DFT results

According to r²SCAN, GeCO4 in I-4, tetragonal has a volume of 11.0 Å3/atom.
At the LAK level, PbSi4C3Ge2 in Imm2, orthorhombic shows a calculated energy gap of 0.00 eV.
According to r2SCAN+D3(BJ), C4H8N2Se4 in C2/m, monoclinic has a theoretical density of 2.395 g/cc, a mean nearest-neighbour distance of 1.274 Å, a length of lattice vector a of 10.42 Å, a unit-cell edge length b of 12.87 Å, a unit-cell edge length c of 4.228 Å and a β (conventional cell) of 102.0 degrees.
At the LMBJ level, strontium tin oxide (SrSnO3) in Imma, orthorhombic (-1% biaxial strain in the (100) plane) shows a directionally averaged hole effective mass (harmonic mean) of 1.849 m_e.
At the HSE06 level, Cd3HgSeS3 in Ima2, orthorhombic shows a formation energy from the elements of -0.61 eV/atom.
According to r2SCAN+D3(BJ), C7H8O2Te in P-1 (remark: doubtful) has a directionally averaged hole effective mass (harmonic mean) of 2.255 m_e.
At the TPSS level, perovskite FeTiO3 in Pnma (remark: not the ground state) shows a net magnetic moment μ of 0.80 μB/atom.
At the PBEsol+DMFT level, La2Fe2O3S2 in I4/mmm, tetragonal shows a maximum long-time d-shell magnetic moment in the paramagnetic phase of 3.788 μB and a maximum short-time (τ = 0) d-shell moment of 3.819 μB.
At the MVS level, Fe4PtNi in Cmmm, orthorhombic shows a net magnetic moment μ of 2.09 μB/atom.
At the rev-vdW-DF2 level, W2Mo2Se3Te5 in P3m1, trigonal (-4.5% biaxial strain in the (0001) plane) (remark: doubtful: two programs disagree under rev-vdW-DF2) shows an E_strain of 58.01 meV/atom.
At the MACE-MPA-0 (machine-learned potential) level, Au3InSn2 in P6/mmm, hexagonal (remark: doubtful: it relaxed to a cell whose proportions differ from the given one's by over 8%) shows a compression modulus of 61 GPa.
At the OFR2 level, chalcopyrite magnesium germanium diarsenide shows a formation energy from the elements of -0.29 eV/atom.
According to HSE06, Cs3Rb2CuBiSb in R3m, rhombohedral (at 2 GPa) has a calculated lowest direct band-gap energy E_dir of 2.047 eV and a directionally averaged hole effective mass (harmonic mean) of 1.006 m_e.
At the HSE06+D3(BJ) level, In2GaTe2S in P4mm (at 4 GPa) shows a N(E) within ~0.2 eV of EF of 0.288 states/eV per atom.
At the SCAN+rVV10 level, Fe2Pt7 in Fmmm, orthorhombic shows a net magnetic moment μ of 0.98 μB/atom.
At the PBEsol level, NaBa2O6Cl in Fm-3m, cubic (remark: doubtful) shows a total (electronic + ionic) dielectric constant of 12.2.
According to PBEsol, FeMn2PtNi4 in Pmmm, orthorhombic (remark: not the ground state; doubtful: it relaxed to a cell whose proportions differ from the given one's by over 8%; without LO-TO splitting) has a top zone-centre optical mode of 287 cm^-1.
At the r²SCAN level, CoSc2O in R-3m (-1% uniaxial strain along [0001]) shows a mean lateral strain ε_lat of 0.271 %.
According to MS1, Ta4CrFe3 in I4/mmm, tetragonal (I4/mmm order with 42% unlike pairs) has a net magnetic moment μ of 0.24 μB/atom.
At the PBEsol level, Ir5Co in Cmmm, orthorhombic shows a N(E) within ~0.2 eV of EF of 1.085 states/eV per atom.
According to r2SCAN+SOC, In3Se in Imm2, orthorhombic has a calculated energy gap of 0.00 eV.
According to HISS, RhPt5Ni4 in P4/mmm, tetragonal has a calculated energy gap of 0.00 eV.
According to r²SCAN, Ti2RuGe2 in P4/mbm, tetragonal has a second-order elastic constant C33 of 219.6 GPa, a second-order elastic constant C44 of 101.5 GPa, a νH of 0.271, a longitudinal wave speed cL in a polycrystal of 6.279 km s⁻¹, an aggregate shear-wave velocity VS of 3.519 km s⁻¹ and a θD from elastic constants of 468.7 K.
According to r2SCAN+D3(BJ), HfVSe4 in P2_1/m, monoclinic (no spin) (remark: doubtful: it includes the strain energy of another functional's geometry) has an energy relative to the ferromagnetically initialized configuration of 276.2 meV per V atom.